Simulation summary

BEEF-vdW run on (10-11)-oriented Pt3Zn2 surface in R-3m, rhombohedral, film thickness 9.7 Å finished: electronic density of states near the Fermi level (within about 0.2 eV) = 0.582 states/eV per atom
HSE06 hybrid DFT run on W2MoGe3Si3 in I4mm, (110) surface, 4.6 Å film finished: electronic density of states near the Fermi level (within about 0.2 eV) = 0.515 states/eV per atom
DFT (PBEsol) run on CaLa2Ni2 in Cmmm, (100) surface, 8.3 Å film finished: electronic density of states near the Fermi level (within about 0.2 eV) = 1.008 states/eV per atom
HSE06 hybrid DFT run on CrIrGa2 in Fm-3m, cubic finished: electronic density of states near the Fermi level (within about 0.2 eV) = 0.307 states/eV per atom, spin polarization near the Fermi level = 66.15 %, largest atomic spin magnetic moment = 3.552 μB
HSE06 hybrid DFT run on (110)-oriented La6CN2 surface in P-1, triclinic, film thickness 12.4 Å (remark: doubtful: the cells may differ in a second way, such as a distortion that only some of them made, so their differences needn't come from the stated change) finished: electronic density of states near the Fermi level (within about 0.2 eV) = 0.893 states/eV per atom
r2SCAN+SOC run on (110)-oriented Pd3Se surface in Cmcm, orthorhombic, film thickness 9.1 Å finished: electronic density of states near the Fermi level (within about 0.2 eV) = 0.602 states/eV per atom
mBEEF run on AgAl3 in P4/nmm, (110) surface, 10.2 Å film finished: electronic density of states near the Fermi level (within about 0.2 eV) = 0.421 states/eV per atom
DFT (PBEsol) run on Ta3V2Mo3 in Immm, orthorhombic finished: electronic density of states near the Fermi level (within about 0.2 eV) = 0.842 states/eV per atom, isotropic shear modulus μ (Hill approximation) = 87.24 GPa, E_Hill = 232.4 GPa, VRH Poisson's ratio = 0.332, polycrystalline longitudinal elastic wave velocity vl = 5.279 km s⁻¹, shear sound speed (polycrystalline) = 2.648 km s⁻¹
vdW-DF-cx run on (11-20)-oriented ZrNbW2N4 surface in P-6m2, hexagonal, film thickness 7.3 Å finished: electronic density of states near the Fermi level (within about 0.2 eV) = 0.531 states/eV per atom
AM05 run on RhPd, (11-20)-oriented film, thickness ~10 Å, Au replacing the outermost Pd atoms finished: electronic density of states near the Fermi level (within about 0.2 eV) = 1.636 states/eV per atom
r2SCAN+SOC run on (110)-oriented TiNbCN surface in I41md, tetragonal, film thickness 9.2 Å finished: electronic density of states near the Fermi level (within about 0.2 eV) = 0.289 states/eV per atom
DFT (PBEsol) run on (100)-oriented Co2NiCu surface in I-4m2, tetragonal, film thickness 7.0 Å finished: electronic density of states near the Fermi level (within about 0.2 eV) = 1.203 states/eV per atom, spin polarization near the Fermi level = -71.67 %, largest atomic spin magnetic moment = 1.861 μB
r2SCAN meta-GGA run on (100)-oriented Ir8Cu surface in I4/mmm, tetragonal, film thickness 16.2 Å finished: electronic density of states near the Fermi level (within about 0.2 eV) = 1.211 states/eV per atom
r2SCAN+rVV10 run on (11-20)-oriented BaPd2Ge surface in R-3m, rhombohedral, film thickness 8.7 Å finished: electronic density of states near the Fermi level (within about 0.2 eV) = 0.814 states/eV per atom
r2SCAN+SOC run on Ti3MoCu2 in P4/mmm finished: electronic density of states near the Fermi level (within about 0.2 eV) = 1.150 states/eV per atom
r2SCAN+SOC run on (100)-oriented RhCoP surface in P4/nmm, tetragonal, film thickness 3.5 Å finished: electronic density of states near the Fermi level (within about 0.2 eV) = 0.538 states/eV per atom, largest atomic spin magnetic moment = 1.158 μB, maximum absolute local orbital moment = 0.055 μB
DFT (PBEsol) run on (11-20)-oriented Ti4Co3Pd surface in R-3m, rhombohedral, film thickness 10.6 Å finished: electronic density of states near the Fermi level (within about 0.2 eV) = 1.063 states/eV per atom, spin polarization near the Fermi level = 3.92 %, largest atomic spin magnetic moment = 0.355 μB
HSE06 hybrid DFT run on Zr2V3Pt in P63/mmc, (10-10) surface, 13.2 Å film finished: electronic density of states near the Fermi level (within about 0.2 eV) = 0.705 states/eV per atom
DFT (PBEsol) run on TiNb2Mo3 in Amm2 finished: electronic density of states near the Fermi level (within about 0.2 eV) = 0.967 states/eV per atom
HSE06 hybrid DFT run on Sc2AuGa3 in P3m1, (11-20) surface, 6.5 Å film finished: electronic density of states near the Fermi level (within about 0.2 eV) = 0.521 states/eV per atom
HSE06 hybrid DFT run on (001)-oriented ZrCuGe surface in P4/nmm, tetragonal, film thickness 13.3 Å finished: electronic density of states near the Fermi level (within about 0.2 eV) = 0.324 states/eV per atom
r2SCAN meta-GGA run on Sc5ZrAu4 in P4/mmm, tetragonal finished: electronic density of states near the Fermi level (within about 0.2 eV) = 0.791 states/eV per atom
HSE06 hybrid DFT run on (010)-oriented YHf5N6 surface in C2/m, monoclinic, film thickness 9.6 Å finished: electronic density of states near the Fermi level (within about 0.2 eV) = 0.342 states/eV per atom
HSE06 hybrid DFT run on VMoAs4 in Cm, (010) surface, 8.2 Å film finished: electronic density of states near the Fermi level (within about 0.2 eV) = 0.193 states/eV per atom